Measurements on MgNb2O6 (Pbcn) find a density of 5.04 g/cm³ (columbite). Within r²SCAN, columbite MgNb₂O₆ is found to have a density of 4.97 g cm⁻³, a formation energy ΔEcp relative to the most competing phases of -57 meV/atom and an energy of cohesion of 6.51 eV per atom.
Within r2SCAN+rVV10, Mg₄Sb₂O₉ (P3̄c1) is found to have a density of 5.02 g cm⁻³ and an energy of cohesion of 5.00 eV per atom.
Within r2SCAN+rVV10, AuAsTe (C2/m) is found to have a density of 7.86 g cm⁻³, a formation energy ΔEcp relative to the most competing phases of 158 meV/atom, an energy of cohesion of 3.02 eV per atom and an electronic DOS g(EF) of 0.10 per eV per atom.
Measurements on ZnAl2S4 (wurtzite, P63mc) find a density of 2.65 g/cm³. Within r²SCAN, ZnAl₂S₄ (I4̄) is found to have a density of 2.82 g cm⁻³, a formation energy ΔEcp relative to the most competing phases of -23 meV/atom and an energy of cohesion of 4.12 eV per atom.
Tb₂Zn₂Ga₃ (Cmcm) was studied in r²SCAN, where its density equals 7.92 g cm⁻³, its formation energy ΔEcp relative to the most competing phases equals 30 meV/atom and its electronic DOS g(EF) equals 0.45 per eV per atom.
Nb₂PtTe₆ (C2/m) was studied in r2SCAN+rVV10, where its density equals 7.74 g cm⁻³, its formation energy ΔEcp relative to the most competing phases equals 38 meV/atom, its energy of cohesion equals 4.32 eV per atom and its electronic DOS g(EF) equals 0.21 per eV per atom.
Within r²SCAN, CsZr₂(AsO₄)₃ (R3̄c) is found to have a density of 4.09 g cm⁻³, a formation energy ΔEcp relative to the most competing phases of -42 meV/atom and an energy of cohesion of 5.33 eV per atom.
Within r2SCAN+U+rVV10, Tl₂Mn₃F₈ (C2/m) is found to have a density of 5.37 g cm⁻³ and a formation energy ΔEcp relative to the most competing phases of 77 meV/atom.
Within r²SCAN, La₁₆MnPd₃₁B₃₂C₁₆ (I4̄2m) (NSP calculation) is found to have a density of 7.89 g cm⁻³, an energy of cohesion of 5.92 eV per atom and an electronic DOS g(EF) of 0.35 per eV per atom.
AgMnP2S6 (C2) was studied in r2SCAN+rVV10, where its density equals 3.36 g cm⁻³, its formation energy ΔEcp relative to the most competing phases equals 9 meV/atom and its energy of cohesion equals 3.66 eV per atom.
YInSe3 (Pnma) was studied in r2SCAN+rVV10, where its density equals 6.00 g cm⁻³, its formation energy ΔEcp relative to the most competing phases equals 45 meV/atom and its energy of cohesion equals 4.41 eV per atom.
Bi₁₆ZnNi₇O₄₈ (C2/m) was studied in r2SCAN+U, where its density equals 8.38 g cm⁻³, its formation energy ΔEcp relative to the most competing phases equals 17 meV/atom and its electronic DOS g(EF) equals 0.02 per eV per atom.
Be2Ge2SbP3 (C2) was studied in r²SCAN, where its density equals 4.08 g cm⁻³, its formation energy ΔEcp relative to the most competing phases equals 57 meV/atom and its energy of cohesion equals 3.72 eV per atom.
Nd5Ir2Pb (I4/mcm) was studied in r²SCAN, where its density equals 9.66 g cm⁻³, its formation energy ΔEcp relative to the most competing phases equals 16 meV/atom and its electronic DOS g(EF) equals 0.88 per eV per atom.
Within r²SCAN, Sr2CaWO6 (P21/c) is found to have a density of 5.93 g cm⁻³, a formation energy ΔEcp relative to the most competing phases of -40 meV/atom and an energy of cohesion of 6.13 eV per atom.
Within r²SCAN, KPt₃Si (P4mm) is found to have a density of 11.73 g cm⁻³, a formation energy ΔEcp relative to the most competing phases of 139 meV/atom, an energy of cohesion of 4.96 eV per atom and an electronic DOS g(EF) of 0.39 per eV per atom.
Within r2SCAN+rVV10, Cd₅Te₄S (Imm2) is found to have a density of 5.66 g cm⁻³, a formation energy ΔEcp relative to the most competing phases of 17 meV/atom and an energy of cohesion of 2.53 eV per atom.
Within r2SCAN+D4, W2N3 (P63/mmc) is found to have a density of 12.12 g cm⁻³, a formation energy ΔEcp relative to the most competing phases of 383 meV/atom and an electronic DOS g(EF) of 0.37 per eV per atom.
Mg₃Rh₃Bi (R3̄m) was studied in r²SCAN, where its density equals 7.92 g cm⁻³, its formation energy ΔEcp relative to the most competing phases equals 41 meV/atom, its energy of cohesion equals 3.81 eV per atom and its electronic DOS g(EF) equals 0.49 per eV per atom.
Sc₂Ge (Pnma) was studied in r2SCAN+rVV10, where its density equals 4.51 g cm⁻³, its formation energy ΔEcp relative to the most competing phases equals 79 meV/atom, its energy of cohesion equals 4.92 eV per atom and its electronic DOS g(EF) equals 0.44 per eV per atom.
Within r²SCAN, Zr₃Pd (Cmcm) is found to have a density of 7.45 g cm⁻³, a formation energy ΔEcp relative to the most competing phases of 25 meV/atom, an energy of cohesion of 5.64 eV per atom and an electronic DOS g(EF) of 1.04 per eV per atom.
Mg15Cd (P-6m2) was studied in r²SCAN, where its density equals 2.22 g cm⁻³, its formation energy ΔEcp relative to the most competing phases equals 4 meV/atom, its energy of cohesion equals 1.69 eV per atom and its electronic DOS g(EF) equals 0.34 per eV per atom.
Within r2SCAN+rVV10, Rb₂SnAs₂ (Ibam) is found to have a density of 4.07 g cm⁻³, a formation energy ΔEcp relative to the most competing phases of -7 meV/atom and an energy of cohesion of 2.80 eV per atom.
Th2Au2Hg (P4/mbm) was studied in r²SCAN, where its density equals 13.81 g cm⁻³, its formation energy ΔEcp relative to the most competing phases equals -17 meV/atom, its energy of cohesion equals 4.46 eV per atom and its electronic DOS g(EF) equals 0.68 per eV per atom.